compound & system & theory & remark & result \\
\hline
single Ir adatom at a triangular-microfacet step edge (B step) on the (111) face of Pd & - & transition-state theory on PBEsol & the same calculation in r2SCAN+rVV10 missed its lab check on barriers; the adatom is metastable, as it's lower once it enters or rearranges the surface; the prefactor is assumed, and may be tenfold off; only a scale, as the barrier is under 3 kT & rate per path of descending the step by exchange (25 °C) 9.5e+11 s⁻¹; rate per path of descending the step by exchange (100 °C) 1.1e+12 s⁻¹; rate per path of descending the step by exchange (250 °C) 1.3e+12 s⁻¹; rate per path of descending the step by exchange (400 °C) 1.5e+12 s⁻¹ \\
amorphous LaAlO3 & one N2 molecule, at one cell's bottleneck, centred 1.44 Å from the nearest atom of the undisturbed glass, closest contact N to O 2.56 Å & r2SCAN on r2SCAN+rVV10 geometries & not checked against measurements; a learned potential made the glass; bonds of the glass change; what the saddle joins is unconfirmed; the barrier is only a lower bound for its path; a lower path may be missing; counted from a lower form of the glass; the top is approximate, as no saddle converged & barrier to diffusion (highest point of the easiest path through the glass, relative to the lowest site) 2.41 eV \\
Pca2₁ ZrO$_2$ with 12.5% Y on cation sites, compensated by vacancies on 3.12% of O sites & on a (111) polar-phase template at 0% epitaxial strain, in its own energetically favored orientation, one Zr$_{28}$Y$_4$O$_{62}$ quasirandom configuration & r2SCAN+rVV10 & - & effective coordination number of Y 6.8; mean bond length of Y 2.298 Å; effective coordination number of Zr 6.5; mean bond length of Zr 2.138 Å; effective coordination number of O 3.3; mean bond length of O 2.150 Å \\
monoclinic HfO$_2$(001) after fluorination, with 7.6 bridging F per nm² & recoil ejection of O from the surface, velocity given to the O atom at 25° from the outward normal, random unshadowed azimuth, O-Hf bonds to the surface: 2, 0.21 Å beneath the highest atom, 1.06 nm² cell, T = 0 K & r2SCAN+rVV10 on r2SCAN geometries & not checked against measurements & frozen-atom removal energy (to take neutral O far away with every atom frozen) 9.86 eV \\
monoclinic HfO$_2$ (P21/c) alloyed with Ca and Mo at 3.12% and 3.12% of the metal sites, respectively & cell and ions relaxed to zero stress, single Hf$_{30}$CaMoO$_{64}$ SQS cell & r²SCAN & - & mean static permittivity (at fixed strain) 18.5; lowest principal static permittivity (at fixed strain) 15.0; middle principal static permittivity (at fixed strain) 19.3; highest principal static permittivity (at fixed strain) 21.2 \\
interstitial H near the interface of amorphous SiO2 on β-Ga2O3(010) & 0.0 Å into the β-Ga2O3 from interface 2, bonded to 1 O at charge +1, bonded to 1 Ga at charge -1 & r²SCAN & one site in one model; one charge is only metastable; the same calculation in HSE06 missed its lab check & transition level above valence band of β-Ga2O3 (+1/-1) 3.38 eV \\
gas-phase reaction Cu(dmap)2 + OH → Cu(CH$_3$N(CH$_2$)CH$_2$CH(CH$_3$)O)(dmap) + H$_2$O & dmap: 1-dimethylamino-2-propoxide & r2SCAN-D4//ωB97X-D3(BJ) & the same calculation in ωB97M-V missed its lab check on transition metals' reaction enthalpies & reaction enthalpy at 298 K -205.3 kJ/mol \\
MoO$_2$Br$_2$···CH$_3$SH precursor complex on the gas-phase protolysis pathway to MoO$_2$(CH$_3$S)Br + HBr & multiplicity = 1 & ωB97M-V//ωB97X-D3(BJ) & not checked against measurements & enthalpy at 298 K relative to the separated reactants -29.6 kJ/mol \\